rhombohedral Y5C (yttrium carbide) [R-3m] was studied in TASK, where its mean density of states in a window of roughly ±0.2 eV centred on E_F equals 1.019 states/eV per atom.
Within vdW-DF, trigonal NbTi2SSe5 [P3m1] (+2% biaxial strain in the (0001) plane) is found to have a mean density of states in a window of roughly ±0.2 eV centred on E_F of 0.451 states/eV per atom.
monoclinic Ti2NbSiGe5 [C2] (at 4 GPa) was studied in AM05, where its mean density of states in a window of roughly ±0.2 eV centred on E_F equals 0.327 states/eV per atom.
Within DFT-LDA, eta2-AlCu (+0.75% biaxial strain in the (001) plane) is found to have a mean density of states in a window of roughly ±0.2 eV centred on E_F of 0.211 states/eV per atom.
cubic PuRh3 intermetallic [Pm-3m] was studied in DFT (PBEsol) (remark: doubtful), where its mean density of states in a window of roughly ±0.2 eV centred on E_F equals 4.199 states/eV per atom.
Within DFT-LDA, Lu4ZrAg5 [P4/mmm] is found to have a mean density of states in a window of roughly ±0.2 eV centred on E_F of 0.778 states/eV per atom.
Sr2Zn4GeSi3 [P-4m2] (+1% biaxial strain in the (001) plane) was studied in OFR2, where its mean density of states in a window of roughly ±0.2 eV centred on E_F equals 0.210 states/eV per atom, its E_strain equals 1.684 meV atom⁻¹ and its average in-plane stress (σ_xx + σ_yy)/2 (tensile > 0) equals 1.387 GPa.
hexagonal ScNbCN [P-6m2] was studied in rVV10, where its mean density of states in a window of roughly ±0.2 eV centred on E_F equals 0.373 states/eV per atom.
Within DFT (PBEsol), Ga3AlNAs3 [R3m] is found to have a mean density of states in a window of roughly ±0.2 eV centred on E_F of 0.080 states/eV per atom.
Within DFT (r2SCAN), rhombohedral AgCu5 intermetallic [R32] is found to have a mean density of states in a window of roughly ±0.2 eV centred on E_F of 0.315 states/eV per atom.
TaNbB3 [Amm2] (+0.5% uniaxial strain along [010]) was studied in DFT (PBEsol), where its mean density of states in a window of roughly ±0.2 eV centred on E_F equals 0.260 states/eV per atom, its E_strain equals 0.236 meV atom⁻¹ and its applied uniaxial stress (σ > 0 for tension) equals 2.078 GPa.
Within rev-vdW-DF2, orthorhombic HfTi3Si4 (hafnium titanium silicide) [Pmmm] is found to have a mean density of states in a window of roughly ±0.2 eV centred on E_F of 0.565 states/eV per atom.
Within BLYP, VRe [P21/m] is found to have a mean density of states in a window of roughly ±0.2 eV centred on E_F of 0.631 states/eV per atom and a mean Fermi velocity ⟨v_F⟩ of 5.297 10⁵ m/s.
Within BEEF-vdW, cubic LaLi5 intermetallic [F-43m] (remark: doubtful: the average over energy may be far from the value at the Fermi level itself, and can even change the other way) is found to have a mean density of states in a window of roughly ±0.2 eV centred on E_F of 0.687 states/eV per atom.
Within SCAN+rVV10, Ta5Sb [Cmmm] (at 0.5 GPa) is found to have a mean density of states in a window of roughly ±0.2 eV centred on E_F of 0.671 states/eV per atom.
NiAs-type TiTe (at 1.5 GPa) was studied in DFT-LDA, where its mean density of states in a window of roughly ±0.2 eV centred on E_F equals 0.720 states/eV per atom and its mean Fermi velocity ⟨v_F⟩ equals 2.084 10⁵ m/s.
Within SCAN, hexagonal NiGaO3 (nickel gallium oxide) [P63/mmc] (on the lattice of MnGaO3) is found to have a mean density of states in a window of roughly ±0.2 eV centred on E_F of 0.268 states/eV per atom, a spin polarization P close to the Fermi level of 100 % and a maximum local spin moment of 1.153 μB.
monoclinic NiPd5In4 intermetallic [C2/m] (on the lattice of NiAu5In4) was studied in DFT (PBEsol) (remark: doubtful), where its mean density of states in a window of roughly ±0.2 eV centred on E_F equals 0.455 states/eV per atom.
Within DFT-LDA, cubic Hf2Pt6C (hafnium platinum carbide) [Fm-3m] is found to have a mean density of states in a window of roughly ±0.2 eV centred on E_F of 0.702 states/eV per atom.
Sc4AgNi2Zn [R-3m] was studied in HISS, where its mean density of states in a window of roughly ±0.2 eV centred on E_F equals 0.513 states/eV per atom.
tetragonal RaCrS2 (radium chromium sulfide) [P4/nmm] was studied in DFT (PBEsol), where its mean density of states in a window of roughly ±0.2 eV centred on E_F equals 0.141 states/eV per atom, its spin polarization P close to the Fermi level equals 72.22 %, its Voigt–Reuss–Hill shear modulus equals 29.78 GPa, its Hill Young's modulus E_H equals 76.06 GPa, its elastic constant C11 equals 113.1 GPa and its elastic constant C12 equals 54.24 GPa.
monoclinic Cu5Si (copper silicide) [C2/m] was studied in DFT-LDA, where its mean density of states in a window of roughly ±0.2 eV centred on E_F equals 0.292 states/eV per atom.
Within AM05, SrPdSe [I41md] is found to have a mean density of states in a window of roughly ±0.2 eV centred on E_F of 0.076 states/eV per atom.
Within PBEsol+SOC, tetragonal Fe5Ir intermetallic [P4/mmm] is found to have a mean density of states in a window of roughly ±0.2 eV centred on E_F of 1.054 states/eV per atom, a maximum local spin moment of 2.259 μB and a largest magnitude of the atomic orbital moment μ_L of 0.056 μB.